Within r2SCAN, the Rh3Co4(11-20) surface (space group R3m, No. 160) (3.9 Å film) is found to have a DOS within ~0.2 eV of E_F of 1.036 states/eV per atom, a spin polarisation near the Fermi level of -55.26 % and a largest local spin magnetic moment μ_spin of 2.279 Bohr magnetons. The (100) surface of HfRuPtSi2 (space group I-4m2) (7.9 Å film) was studied in WC, where its DOS within ~0.2 eV of E_F equals 0.621 states/eV per atom.